Simulation summary

crystal & space group & theory & result \\
\hline
Fe1 I4 Na1 & No. 82 & r2SCAN+U+rVV10 & m$_{h}$* (ab plane) 4.8 m_e; hole effective mass along the c axis 4.5 m_e \\
K2Li2SnTe4 & Fmm2 & r2SCAN+rVV10 & m*$_{h}$,b 0.40 m_e; effective mass of holes in the a direction 1.4 m_e; hole effective mass along the c axis 1.5 m_e \\
In2 Mg3 S6 & No. 146 & r2SCAN+rVV10 & m$_{h}$* (ab plane) 5.9 m_e; hole effective mass along the c axis 0.75 m_e \\
Li2CoBr4 & P2/m & r2SCAN+U & m*$_{h}$,b 0.55 m_e; effective mass of holes in the [101] direction 6.7 m_e \\
Po2 Se1 & No. 186 & r2SCAN+rVV10 & m$_{h}$* (ab plane) 0.38 m_e; hole effective mass along the c axis 0.22 m_e \\
Lu1 O6 Y3 & No. 5 & r²SCAN & hole effective mass at 4° from the c axis 4.2 m_e; m*$_{h}$,b 4.5 m_e; effective hole mass along a direction tilted 4° from the normal to the b–c plane 11 m_e \\
Ba1 La1 N4 Re1 & No. 11 & r²SCAN & m*$_{h}$,b 4.9 m_e; m$_{h}$ at 16° to the (001) plane normal 7.2 m_e; effective hole mass along a direction 16° from the a axis 16 m_e \\
C4H6Cl4N2Te & P-1 & r2SCAN+rVV10 & effective hole mass along a direction tilted 4° from the normal to the b–c plane 6.1 m_e; hole effective mass at 15° from the c axis 8.4 m_e; hole effective mass at 15° from the b axis 28 m_e \\
Co1 Eu1 O6 Te1 & No. 163 & r2SCAN+U & m$_{h}$* (ab plane) 8.9 m_e; hole effective mass along the c axis 19 m_e \\
Be1 H4 Li1 Rb1 & No. 11 & r²SCAN & m*$_{h}$,b 2.3 m_e; hole effective mass at 5° from the c axis 3.0 m_e; effective hole mass along a direction tilted 5° from the normal to the b–c plane 13 m_e \\
Cs2CuNbS4 & Fddd & r2SCAN+rVV10 & effective mass of holes in the a direction 1.2 m_e; hole effective mass along the c axis 1.9 m_e; m*$_{h}$,b 5.8 m_e \\
RhSbO4 & Pnc2 & r²SCAN & m*$_{h}$,b 1.6 m_e; hole effective mass along the c axis 2.3 m_e; effective mass of holes in the a direction 6.4 m_e \\